DFT results

Compound  Space group  System  Theory  Remark  Result
zircon-type LuO4V  I41/amd  +1% uniaxial strain along [110], other dimensions held  DFT-r2SCAN  -  energy relative to the unstrained cell 0.396 meV/atom; uniaxial stress, positive in tension 1.803 GPa
ordered Ga0.5Al0.5Se  I4/mcm  +0.5% biaxial strain in the (001) plane  DFT-r2SCAN  -  energy relative to the unstrained cell 0.069 meV/atom; mean in-plane stress, positive in tension 0.311 GPa
Co3Cr2Sn2  R3m  +1% biaxial strain in the (0001) plane  CHGNet 0.3.0 (machine-learned potential)  -  energy relative to the unstrained cell 1.413 meV/atom; mean in-plane stress, positive in tension 1.447 GPa
ordered In0.5Ga0.5P0.75Sb0.25  Cm  -3% biaxial strain in the (010) plane  MACE-MPA-0 (machine-learned potential)  -  energy relative to the unstrained cell 15.71 meV/atom; mean in-plane stress, positive in tension -3.273 GPa
O8Sr3V2  R-3m  +2% biaxial strain in the (10-10) plane, other dimensions held  DFT-r2SCAN  -  energy relative to the unstrained cell 7.162 meV/atom; mean in-plane stress, positive in tension 4.152 GPa
ordered ZrS0.2Se1.8  P3m1  -3% biaxial strain in the (0001) plane, other dimensions held  r2SCAN+D3(BJ)  doubtful: two programs disagree under rVV10  energy relative to the unstrained cell 22.05 meV/atom
Zr3O  P6322  -0.5% biaxial strain in the (0001) plane  SevenNet-l3i5 (machine-learned potential)  -  energy relative to the unstrained cell 0.477 meV/atom; mean in-plane stress, positive in tension -0.833 GPa
Ni3O4  Cmmm  +3% biaxial strain in the (001) plane  PET-OMAD-S (machine-learned potential)  -  energy relative to the unstrained cell 11.99 meV/atom; mean in-plane stress, positive in tension 6.619 GPa
CoFe3Ni4Pt4  Pmm2  +3.6% shear strain between [001] and [100]  PET-OMat-S (machine-learned potential)  -  energy relative to the unstrained cell 6.466 meV/atom; shear stress 4.492 GPa
1T-PtS2  P-3m1  +6.75% shear strain between [11-20] and [0001]  GFN1-xTB (tight binding)  doubtful: it relaxed to a cell whose proportions differ from the given one's by over 8%  energy relative to the unstrained cell -141.7 meV/atom; shear stress 6.117 GPa
MgAg2SnSe4  I-42m  +0.75% biaxial strain in the (110) plane  vdW-DF2  -  energy relative to the unstrained cell 0.605 meV/atom; mean in-plane stress, positive in tension 0.446 GPa
ordered Ge0.875Si0.125  P-4m2  +1% uniaxial strain along [100]  Tersoff (force field)  -  energy relative to the unstrained cell 0.995 meV/atom; uniaxial stress, positive in tension 1.434 GPa
Ba2GePt4Sb3  P-4m2  +0.8% biaxial strain in the (110) plane  DFT-PBEsol  -  energy relative to the unstrained cell 1.038 meV/atom; mean in-plane stress, positive in tension 0.984 GPa
SrGaSiH  P3m1  +2.4% biaxial strain in the (10-10) plane  DFT-r2SCAN  -  energy relative to the unstrained cell 7.638 meV/atom; mean in-plane stress, positive in tension 2.631 GPa
triclinic CaGe2O5  -  -2.25% biaxial strain in the (001) plane, other dimensions held  rigid-ion Morse (force field)  doubtful  energy relative to the unstrained cell 13.13 meV/atom; mean in-plane stress, positive in tension -8.397 GPa
C2Cl4N3P  Cmcm  -2% uniaxial strain along [001]  PET-OMat-S+D3(BJ) (machine-learned potential)  -  energy relative to the unstrained cell 0.666 meV/atom; uniaxial stress, positive in tension -0.601 GPa
ScGa2AlN4  Pm  +6.75% shear strain between [100] and [010]  DFT-PBEsol  -  energy relative to the unstrained cell 12.83 meV/atom; shear stress 5.115 GPa
C20H16Br2  P-1  -0.75% biaxial strain in the (001) plane  rVV10  -  energy relative to the unstrained cell 0.085 meV/atom; mean in-plane stress, positive in tension -0.188 GPa
CuIrNbRu  Pmmm  +2.4% biaxial strain in the (001) plane  PET-OMAD-S (machine-learned potential)  -  energy relative to the unstrained cell 16.81 meV/atom; mean in-plane stress, positive in tension 7.728 GPa
CdGa4SSb4  R3m  +1.6% uniaxial strain along [11-20]  MACE-MPA-0 (machine-learned potential)  -  energy relative to the unstrained cell 1.388 meV/atom; uniaxial stress, positive in tension 0.950 GPa
perfluoronaphthalene (C10F8)  -  +2.4% uniaxial strain along [010], other dimensions held  rVV10  -  energy relative to the unstrained cell 0.360 meV/atom; uniaxial stress, positive in tension 0.430 GPa
MgAl2O4 spinel  Fd-3m  -1.5% biaxial strain in the (110) plane  DFT-PBEsol  -  energy relative to the unstrained cell 5.607 meV/atom; mean in-plane stress, positive in tension -6.037 GPa
N4NbTiV2  P4/mmm  -1% biaxial strain in the (110) plane  GFN1-xTB (tight binding)  -  energy relative to the unstrained cell 0.564 meV/atom; mean in-plane stress, positive in tension -2.005 GPa
Ag5Cu3  Amm2  +1.6% uniaxial strain along [010], other dimensions held  EAM (force field)  -  energy relative to the unstrained cell 1.774 meV/atom; uniaxial stress, positive in tension 2.238 GPa